Crystal; Space group; System; Functional; Remark; Result
B4LaN5; P21, #4; (10-1) surface; r2SCAN+rVV10; -; surface energy 0.91 J/m2
Bi3Na2Te6; R-3m, #166; (0001) surface; DFT-r2SCAN; -; work function 5.75 eV
Ac3Mg3Ni2Zn; P-62m; (11-20) surface, another cut, no spin; DFT-r2SCAN; -; surface energy 0.88 J/m2
SiGeO4-STF at T = 325 K and P = 8 bar; -; -; PBE-D3(BJ); -; energy above the quartz form 17.8 kJ/mol per T
AlIrLa; Pnma, #62; -; DFT-r2SCAN; -; energy of formation -0.89 eV/atom
rock-salt HV; Fm-3m, #225; (111) surface; DFT-r2SCAN; -; surface energy 1.92 J/m2
AsBBa3O3; P63/mmc, #194; (10-13) surface; r2SCAN+rVV10; may be polar; surface energy 1.00 J/m2
GeIrLa; P4/nmm, #129; ISPIN = 1; r2SCAN+rVV10; -; "density 10.27 g/cm³; cohesive energy 6.16 eV/atom; states at Fermi level 0.457 per eV per atom"
GME-type SiO2 at 250 K and 2.5 bar; -; 10% CF4 in N2; PBE-D4; -; selectivity 7.15
LiPtSr; P63/mmc, #194; (10-11) surface; DFT-PBE; -; surface energy 0.60 J/m2
Ag2CaMg; Fm-3m, #225; -; DFT-r2SCAN; -; energy of formation -0.22 eV/atom
GaAs, doped with 10^19.3 cm⁻³ Zn, grown at 1000 °C with anion share 0.5; -; -; HSE (33% exact exchange) defect energies in mass action; -; "log10 of the holes per cm³ 19.30; log10 of the compensating charge per cm³ 14.93"
TaV; Cmmm, #65; (111) surface; r2SCAN+rVV10; -; surface energy 2.72 J/m2
GaSb co-doped with 10^20.62 cm⁻³ Zn and 10^20.3 cm⁻³ Te and grown at 700 °C with an anion share of 0.9; -; -; HSE (33% exact exchange) defect energies in mass action; -; "log10 of the holes per cm³ 20.31; log10 of the compensating charge per cm³ 19.63; log10 of the solubility per cm³ 20.35; supersaturation 0.00994 eV"
GePaPt3; I4mm, #107; -; DFT-r2SCAN; -; "density 16.09 g/cm³; energy above competing phases 64 meV/atom; cohesive energy 6.30 eV/atom; states at Fermi level 0.54 per eV per atom"
Pt3Re; P63/mmc, #194; -; DFT-r2SCAN; -; "density 21.21 g/cm³; cohesive energy 6.23 eV/atom; states at Fermi level 1.214 per eV per atom"